Within r2SCAN, C15 HfW₂ is found to have a rigidity modulus of 102 GPa and an E-modulus of 267 GPa.
Within r2SCAN, rhombohedral tantalum gold sulfide (Ta₁₄AuS₂) (space group R3̄, #148) is found to have a rigidity modulus of 96 GPa and an E-modulus of 251 GPa.
Within r2SCAN+rVV10, K6Ba6In5AlP12 (space group P2/c) is found to have a rigidity modulus of 14 GPa and an E-modulus of 36 GPa.
MgAgAs-type TiPtGe was studied in r2SCAN, where its rigidity modulus equals 67 GPa and its E-modulus equals 178 GPa.
Within r2SCAN, tetragonal Ca-In-Pb compound Ca₅In₂Pb₁₃ (space group P4/m, #83) is found to have a rigidity modulus of 17 GPa and an E-modulus of 45 GPa.
Within r2SCAN+U, tetragonal potassium molybdenum oxide (K₃MoO₅) (space group P4/nmm, #129) is found to have a rigidity modulus of 12 GPa and an E-modulus of 31 GPa.
hexagonal indium molybdenum sulfide (InMo₃S₃) (space group P6₃/m, #176) was studied in r2SCAN+rVV10, where its rigidity modulus equals 25 GPa and its E-modulus equals 63 GPa.
Within r2SCAN, PdAg4Au7 (space group P3m1) is found to have a rigidity modulus of 25 GPa and an E-modulus of 72 GPa.
Within r2SCAN, orthorhombic Fe-Pd compound Fe₂Pd₇ (space group Fmmm, #69) is found to have a rigidity modulus of 60 GPa and an E-modulus of 163 GPa.
tetragonal Ta-Re-Al compound Ta₃Re₄Al (space group I4/mmm, #139) was studied in r2SCAN, where its rigidity modulus equals 127 GPa and its E-modulus equals 331 GPa.
Within r2SCAN, spinel zinc orthosilicate is found to have a rigidity modulus of 83 GPa and an E-modulus of 220 GPa.
tetragonal Ti-V-Tc compound TiV₂Tc₂ (space group P4/mmm, #123) was studied in r2SCAN, where its rigidity modulus equals 104 GPa and its E-modulus equals 271 GPa.
Within r2SCAN, inverse Heusler Mn₂CoSi is found to have a rigidity modulus of 116 GPa and an E-modulus of 283 GPa.
hexagonal yttrium americium boride (Y₇AmB₁₆) (space group P6/mmm, #191) was studied in r2SCAN, where its rigidity modulus equals 150 GPa and its E-modulus equals 344 GPa.
rhombohedral Co-Pd-Pt compound CoPdPt (space group R3̄m, #166) was studied in r2SCAN, where its rigidity modulus equals 84 GPa and its E-modulus equals 223 GPa.
tetragonal ordered CdSn₀.₅Ge₀.₅N₂ (space group I4̄2m, #121) was studied in r2SCAN, where its rigidity modulus equals 59 GPa and its E-modulus equals 157 GPa.
monoclinic Sr₁₁CaGdBi₁₁Cu₁₂S₃₆ (space group Pm, #6) was studied in r2SCAN, where its rigidity modulus equals 29 GPa and its E-modulus equals 73 GPa.
Within r2SCAN, orthorhombic lithium platinum rhodium oxide (LiPtRhO₄) (space group Imma, #74) is found to have a rigidity modulus of 55 GPa and an E-modulus of 144 GPa.
Ge (space group R-3m) was studied in r2SCAN+rVV10, where its rigidity modulus equals 47 GPa and its E-modulus equals 116 GPa. In the lab, Ge (Fd-3m) shows a shear modulus of 52 GPa (300 K) and a Young's modulus of 128 GPa.
Within r2SCAN, tetragonal Ti-Ir-Pt compound TiIrPt₂ (space group P4/mmm, #123) is found to have a rigidity modulus of 149 GPa and an E-modulus of 381 GPa.
cubic barium tungsten sulfide (Ba₄W₃S₇) (space group Fm3̄m, #225) was studied in r2SCAN, where its rigidity modulus equals 21 GPa and its E-modulus equals 55 GPa.
Within r2SCAN, cubic magnesium hafnium oxide (Mg₂Hf₃O₈) (space group P4₃32, #212) is found to have a rigidity modulus of 53 GPa and an E-modulus of 137 GPa.
Within r2SCAN, tetragonal Na₂NbSi₄O₁₁ (space group I4/m, #87) is found to have a rigidity modulus of 46 GPa and an E-modulus of 110 GPa.
SmDyAl2O6 (space group Pmn21) was studied in r2SCAN, where its rigidity modulus equals 125 GPa and its E-modulus equals 312 GPa.